Calculations on the (110) surface of Ba2MgBi2 in Cmc21 (14.4 Å film) with LDA yield an EA of 1.89 eV. In the lab, SnS2 (P-3m1) shows a band gap of 2.31 eV. With TPSSh, we obtain for 2H-SnS2 a theoretical maximum gap around the Fermi energy of 2.164 eV and a theoretical gap between the highest occupied and lowest unoccupied levels of 2.164 eV. With HSE06, we obtain for Rh substituting for Sn in chalcopyrite CdSnAs2 in I-42d (1 in 8) (remark: doubtful: it includes the strain energy of another functional's geometry) a substitution energy of 1.19 eV. With r2SCAN+D3(BJ), we obtain for a two-dimensional crystal of Hf3Pt2Se10 in C2/m, monoclinic (2-layer-thick film) an electron effective mass of 0.69 m0.